Simulation summary

[ωB97M-V//r²SCAN+rVV10] (-111) face of β-ZrF4, reaction ZrBr3* + F* + HBr(g) → ZrBr4* + HF(g) at a top Zr atom (originally bonded to 6 F), 1.80 nm² slab cell (remark: not checked against measurements; a state may be metastable): reaction energy of the ligand's uptake = 0.82 eV
[RPBE//r²SCAN+rVV10] (-111) face of β-ZrF4, reaction Zr(NMe2)* + F* + Ga(NMe2)3(g) → Zr(NMe2)2* + GaF(NMe2)2(g) at a top Zr atom (originally bonded to 6 F), 1.80 nm² slab cell (remark: not checked against measurements; a state may be metastable): reaction energy of the ligand's uptake = 1.08 eV
[RPBE//r²SCAN+rVV10] fluorinated anatase TiO2(101), with 10.3 F per nm², reaction Ti(NH3)* + NH3(g) → Ti(NH3)2* at a top Ti atom (originally bonded to 4 O and 2 F), 1.16 nm² cell (remark: not checked against measurements; a state may be metastable): reaction energy of the ligand's uptake = -0.31 eV
[r²SCAN+rVV10] α-AlF3(01-12), six-coordinated site, reaction Al* + F* + HNMe2(g) → Al(NMe2)* + HF(g) at a top Al atom (originally bonded to 6 F), 1.92 nm² slab cell (remark: not checked against measurements): reaction energy of the ligand's uptake = 1.11 eV